Computed values

PBEsol run on CrB-type SrSi (Cmcm), (001) surface, 6.1 Å film finished: work function = 2.44 eV
PBE+D3(BJ) run on zinc-blende AlP (F4̄3m) finished: volume = 20.2 Å³/atom